Calculated properties

- gas-phase ion-pair formation e⁻ + WO(NMe2) → WO⁺ + NMe2⁻ + e⁻: B2GP-PLYP-D3(BJ)//ωB97X-D3(BJ) (remark: not checked against measurements) thermochemical threshold E_th(0 K) 11.01 eV
- the gas-phase dissociative electron attachment e⁻ + Al(dmae) → Al⁻ + dmae, dmae: 2-dimethylaminoethoxo: ωB97M-V//ωB97X-D3(BJ) (remark: not checked against measurements) thermochemical threshold E_th(0 K) 5.00 eV
- the gas-phase dissociative ionization e⁻ + HOI → OH + I⁺ + 2 e⁻: CCSD(T)//ωB97X-D3(BJ) (remark: not checked against measurements) thermochemical threshold E_th(0 K) 12.27 eV
- gas-phase dissociative electron attachment e⁻ + HfCp → Hf + Cp⁻: B2GP-PLYP-D3(BJ)//ωB97X-D3(BJ) (remark: not checked against measurements; spin-contaminated; an atom's spin-orbit lowering may be too small) thermochemical threshold E_th(0 K) 2.48 eV
- the gas-phase dissociative electron attachment e⁻ + Te(SiH3)Cl → Te(SiH3)⁻ + Cl: PBE0-D3(BJ)//ωB97X-D3(BJ) (remark: not checked against measurements) thermochemical threshold E_th(0 K) 0.19 eV
- gas-phase dissociative ionization e⁻ + Ga(MeCp)Me2 → Ga(MeCp)Me + CH3⁺ + 2 e⁻: r²SCAN-D4//ωB97X-D3(BJ) (remark: not checked against measurements) thermochemical threshold E_th(0 K) 13.06 eV
- gas-phase dissociative ionization e⁻ + SiHEt2 → SiHEt + C2H5⁺ + 2 e⁻: r²SCAN-D4//ωB97X-D3(BJ) (remark: not checked against measurements) thermochemical threshold E_th(0 K) 10.90 eV
- SiHBrI + I⁻ channel of DEA to gaseous SiHBrI₂: CCSD(T)//ωB97X-D3(BJ) (remark: not checked against measurements) thermochemical threshold E_th(0 K) 0.02 eV
- non-resonant production of the fragment ion pair As⁺ + CF₃⁻ by electron impact on gaseous As(CF₃): B2GP-PLYP-D3(BJ)//ωB97X-D3(BJ) (remark: not checked against measurements; an atom's spin-orbit lowering may be too small) thermochemical threshold E_th(0 K) 10.28 eV
- gas-phase dissociative electron attachment e⁻ + Nb(NtBu)Br → Nb(NtBu) + Br⁻: PBE0-D3(BJ)//ωB97X-D3(BJ) (remark: not checked against measurements) thermochemical threshold E_th(0 K) 0.77 eV
- the gas-phase ion-pair formation e⁻ + CoBr(CO) → Co(CO)⁺ + Br⁻ + e⁻: r²SCAN-D4//ωB97X-D3(BJ) (remark: not checked against measurements) thermochemical threshold E_th(0 K) 8.08 eV
- AlCl(OH₂)⁺ formation from gas-phase AlCl₂(OH₂) (e⁻ + AlCl₂(OH₂) → AlCl(OH₂)⁺ + Cl + 2e⁻): B2GP-PLYP-D3(BJ)//ωB97X-D3(BJ) (remark: not checked against measurements) thermochemical threshold E_th(0 K) 10.98 eV